| Compound | Space group | System | Theory | Remark | Result |
|---|---|---|---|---|---|
| SrAlSiN3 | Cc | - | r2SCAN meta-GGA | - | net spin moment 0.0 μB/atom |
| Mg$_{3}$Si$_{4}$O$_{10}$(O$_{2}$) | Cc | (001) surface | r2SCAN+rVV10 | - | surface energy per unit area 0.1 J m-2 |
| Ba$_{4}$Ni$_{21}$Ga$_{11}$ | Pmm2 | - | r2SCAN meta-GGA | the magnetic order is undecided | maximum magnetic moment on an individual atom 0.73 Bohr magnetons; μ$_{0M}$ 0.04 T; magnitude of the spin polarisation P at the Fermi energy 12 %; energy gain of the FM state over the most stable alternative spin configuration -2 meV per magnetic atom |
| PbInTeI | C2/m | - | rev-vdW-DF2 | - | ΔE$_{f}$ -0.4 eV per atom |
| SnAsBr | I4$_{1}$/a | - | r2SCAN+rVV10 | - | atomic volume 31 Å3/atom |
| NaSr$_{5}$Mn$_{6}$O$_{18}$ | P6$_{3}$ | - | r2SCAN meta-GGA | - | maximum magnetic moment on an individual atom 2.30 Bohr magnetons; μ$_{0M}$ 0.00 T; magnitude of the spin polarisation P at the Fermi energy 0.00 %; energy gain of the FM state over the most stable alternative spin configuration -84 meV per magnetic atom |
| Ni$_{4}$SnSb$_{12}$ | Im$\bar{3}$ | (110) surface, treated as non-magnetic | r2SCAN meta-GGA | - | surface energy per unit area 0.4 J m-2 |
| TiRuCl$_{7}$ | Pnn2 | - | r2SCAN meta-GGA | the magnetic order is undecided | maximum magnetic moment on an individual atom 0.95 Bohr magnetons; μ$_{0M}$ 0.05 T; energy gain of the FM state over the most stable alternative spin configuration 0.0 meV per magnetic atom |